First-principles data

[RPBE-D3//r2SCAN+rVV10] NMe3 adsorbed on bare α-MoO3(010), 0.77 intact molecules per nm² (remark: the gap nearly closes, so it's sensitive to the cell and method): energy of adsorption, negative when adsorption is favorable = -0.51 eV
[r2SCAN molecular dynamics] α-cristobalite SiO2(101) with 4.9 F per nm², recoil ejection of O from the surface, kick 25° from the outward normal at a random open azimuth to the O atom, which has 2 O-Si bonds to the surface and lies 1.42 Å below the highest atom, 1.63 nm² cell at 0 K, one trajectory after a recoil of 14.03 eV: magnetic moment from the spin density inside the O's atomic spheres at a simulation time of 5.02 fs = 0.00 μB, magnetic moment from the spin density inside the O's atomic spheres at a simulation time of 10.07 fs = 0.00 μB, magnetic moment from the spin density inside the O's atomic spheres at a simulation time of 16.63 fs = 0.51 μB, magnetic moment from the spin density inside the O's atomic spheres at a simulation time of 24.85 fs = 1.25 μB, magnetic moment from the spin density inside the O's atomic spheres at a simulation time of 34.47 fs = 1.40 μB, magnetic moment from the spin density inside the O's atomic spheres at a simulation time of 45.4 fs = 1.48 μB
[harmonic transition-state theory on rev-vdW-DF2] dissociation of adsorbed CCN into adsorbed CN and adsorbed C on the Si-terminated (112) surface of tetragonal MoSi₂ (remark: this method missed its lab check on barriers; the surface itself rearranges): log10 of the reverse rate coefficient in s⁻¹ per surface site at 300 °C, for unit coverages of the reacting species = 5.0
[r2SCAN] InGaZnO4 (P2/m), P on O's site, with its cations ordered, in its lowest form at each charge (remark: not checked against measurements): relaxation volume of the defect with charge +1, electron chemical potential at the VBM = 17.4 Å^3, relaxation volume for q = +1, EF at the CBM = 20.5 Å^3, gradient of formation energy against tensile biaxial strain, (001) plane, charge +1, p-type limit (EF at VBM) = 2 meV/%, dE^f/dε under [100] uniaxial tension, charge state +1, EF = EV = -7 meV/%
[DD-RSH-CAM] tetragonal tin(II) oxide, vanadium on the Sn site: nearest-neighbor V-O distance (charge state 0) = 2.00 Å, off-center displacement of V (charge state 0) = 0.51 Å
[rev-vdW-DF2//r2SCAN+rVV10] Si(111), with one H on each top Si atom, etch step (*Si)3Si• + ClF3(g) → (*Si)3SiF + ClF2(g) (the dangling bond taking F from ClF3), 1.15 nm² cell (remark: not checked against measurements; includes a rearrangement after desorption; other bonds change too): desorption energy of the gas-phase product = -0.55 eV
[transition-state theory on optB88-vdW//r2SCAN+rVV10 (no better than guessing on published processes)] pristine Ru(0001) against a methylated amorphous SiO₂ model of SiOCH bearing 2.8 Si-CH₃ and 1.4 OH groups per nm², initial uptake of tricarbonyl(trimethylenemethane)ruthenium after the inhibitor C6H6 (100 Pa; a full layer wherever it stays), precursor gas at 10 Pa (remark: r2SCAN+rVV10 missed its lab check on sticking probabilities; first steps on ideal surfaces, not a film's selectivity; one patch of a glass that a learned potential made; the slab may have a lower form; this approach missed its lab check on selectivity; uptake on Ru(0001) is rough; uptake on SiOCH may be too low): base-10 logarithm of the uptake rate on Ru(0001) relative to SiOCH at 150 °C = -2.1
[PBE0-D3(BJ)//ωB97X-D3(BJ)] gas-phase ligand exchange Ru(C2H5)Cp(CO)2 + Si2H6 → RuHCp(CO)2 + CH3CH2SiH2SiH3 (remark: not checked against measurements; part of the path wasn't followed, so the barrier may be higher): ΔH‡ (298 K, singlet path, vs. separated reactants) = 156.7 kJ mol⁻¹
[HSE06 ΔSCF on r2SCAN geometries] monoclinic zirconium(IV) oxide (P2₁/c), As_Zr defect, charge +1, atom: O with 1 As at 1.87 Å and 2 Zr at 2.11 Å, 1.9 Å from the defect (remark: such values missed their lab check): oxygen 1s core-electron binding energy minus its value at the same site in the defect-free lattice = 0.88 eV, O 1s core-level shift with respect to the site-averaged pristine bulk value = 0.63 eV
[ωB97M-V//ωB97X-D3(BJ)] gaseous (CH3)2CHNC(CH3)NH (remark: not checked against measurements): adiabatic electron affinity EA_ad = 1.97 eV
[r2SCAN+rVV10] otherwise H-covered 3C-SiC(001)-2×1, gain peak (mostly the C-H stretch of CH bonded to C and Si) in the infrared difference spectrum (after less before, reacting groups only, field normal to the surface, 20 cm-1 line width) of the step C2H2(g) → C2H2* (at the two atoms of one dimer (bare Si and bare Si)), 1.5 nm² cell (remark: not checked against measurements; the product may have lower forms): increase in IIR per cell, reported as one line of the same peak amplitude = 21 km/mol
[r2SCAN] titanium trialuminide (I4/mmm), Cu_Ti defect, Al3Ti-type structure: defect relaxation volume (256-site supercell) = -3.0 Å^3, minimum interatomic distance between the defect atom and Al = 2.66 Å, Bader charge of the Cu defect atom = -0.72 e
[PBEsol] CoAl (Pm-3m), free-standing 2.4 nm thick (110) film, 12 atomic layers (remark: not checked against measurements): formation energy per atom relative to the parent bulk crystal at 0 K = 0.141 eV per atom, surface excess energy based on nominal area at 0 K = 2.40 J/m^2
[r2SCAN+rVV10] a shorted capacitor of polar (Pca21) Hf0.5Zr0.5O2 (001) between NiO2-ended LaNiO3(001) electrodes, 8 cation planes thick, ordered alloy, cubic perovskite LaNiO3 strained to fit the film, abrupt single-domain model, polarization counted from cubic fluorite (remark: not checked against measurements; the electrode is strained by up to 6.2%; an electrode reconstructed; a band edge is near the Fermi level in r2SCAN+rVV10, so carriers may spill into the film): out-of-plane polarisation at the film centre normalised to the bulk value = 95 %
[PBEsol on HSE06 geometries] hafnon (hafnium(IV) silicate), Al_Si defect, charge +1, spin 1, about C2 symmetry, nucleus: Si with 4 O at 1.62 to 1.63 Å, 3.27 Å from the atom with the most spin, mean of 2 alike (remark: a lower, rearranged state exists; not a gapped ground state in this method): ∫(ρ↑ − ρ↓) dV over the atom's Voronoi cell = -0.001 electrons
[HSE06] Si vacancy near the interface of SiO2 on Si(001) under 1.5% biaxial compression, 7.7 Å into Si from interface 1, 4-fold Si-coordinated site (remark: one site in one model; one charge is only metastable; this method missed its lab check): +1/0 CTL referenced to the VBM of amorphous SiO₂ = 3.49 eV, depth of the (+1/0) defect level below the conduction band edge of amorphous SiO₂ = 3.99 eV